{"compound": "O(2×1)/Mo(110) with threefold-hollow adsorption at θ_O = 0.5", "system": "surface Mo atom (bonded to 2 O and 10 Mo, and to O of the adsorbate; 1.1 Å below the adsorbate-free surface's top heavy atom) beside intact adsorbed acetic acid, at a coverage of 0.89/nm²", "method": "RPBE ΔSCF on r2SCAN+rVV10 geometries", "core-level Mo 3d5/2 binding energy (from the Fermi level, calibrated to one measured line) [eV]": 228.36, "core-level Mo 3d5/2 binding-energy shift (relative to the substrate's own line) [eV]": 0.46}